ZrMoTe4 (zirconium molybdenum telluride) (space group P2_1/m) by LDA -> D(E) averaged from about 0.4 eV below to about 0.4 eV above E_F 0.437 states/eV per atom
intermetallic CaScPt4 (space group F-43m), neutral calcium on the scandium site (Ca_Sc), 24-site supercell by PBEsol -> D(E) averaged from about 0.4 eV below to about 0.4 eV above E_F 0.666 states/eV per atom
Ga3AsSb2 (space group P3m1), neutral Ga-on-As antisite, 24-atom cell by PBE (remark: doubtful) -> D(E) averaged from about 0.4 eV below to about 0.4 eV above E_F 0.241 states/eV per atom
TaSi3C2Ge2 (space group Cm) by PBEsol -> D(E) averaged from about 0.4 eV below to about 0.4 eV above E_F 0.257 states/eV per atom
FeB-type SiTh, scandium atom occupying a thorium lattice site (Sc_Th), 1-in-16 replacement by r2SCAN -> D(E) averaged from about 0.4 eV below to about 0.4 eV above E_F 0.661 states/eV per atom
L12 Al3Y, calcium atom occupying an yttrium lattice site (Ca_Y), 25% Ca-doped by AM05 -> D(E) averaged from about 0.4 eV below to about 0.4 eV above E_F 0.321 states/eV per atom
δ-Al3Pd2 (space group P-3m1) by PBE -> D(E) averaged from about 0.4 eV below to about 0.4 eV above E_F 0.241 states/eV per atom
2Ha-Se2Ta, neutral tantalum monovacancy (V_Ta), 24-site supercell by PBE+D3(BJ) (remark: doubtful) -> D(E) averaged from about 0.4 eV below to about 0.4 eV above E_F 0.566 states/eV per atom
CGeSi2 (space group R3m) by GFN1-xTB (tight binding) -> D(E) averaged from about 0.4 eV below to about 0.4 eV above E_F 0.172 states/eV per atom
ordered SnMoS0.5Se3.5 (space group P3m1), neutral selenium monovacancy (V_Se) (site 2 of 7), 36-site supercell by vdW-DF-C09 -> D(E) averaged from about 0.4 eV below to about 0.4 eV above E_F 0.507 states/eV per atom
CaIn2Si2 (calcium indium silicide) (space group P4mm) by r2SCAN (remark: doubtful) -> D(E) averaged from about 0.4 eV below to about 0.4 eV above E_F 0.153 states/eV per atom
TiCrP (titanium chromium phosphide) (space group P-62m) by r2SCAN+rVV10 -> D(E) averaged from about 0.4 eV below to about 0.4 eV above E_F 0.573 states/eV per atom
GeTeTh (space group I4/mmm) by PBEsol (remark: doubtful) -> D(E) averaged from about 0.4 eV below to about 0.4 eV above E_F 0.258 states/eV per atom
PbSi3C3Sn, sheet by vdW-DF (remark: doubtful) -> D(E) averaged from about 0.4 eV below to about 0.4 eV above E_F 0.205 states/eV per atom
CNb4P3 (space group P3m1), neutral niobium monovacancy (V_Nb) (site 7 of 8), 48-site supercell by LDA -> D(E) averaged from about 0.4 eV below to about 0.4 eV above E_F 0.418 states/eV per atom
Co2NiRuSi8 (cobalt nickel ruthenium silicide) (space group Fmmm), neutral interstitial ruthenium (Ru_i), 24-site supercell by PBE -> D(E) averaged from about 0.4 eV below to about 0.4 eV above E_F 0.343 states/eV per atom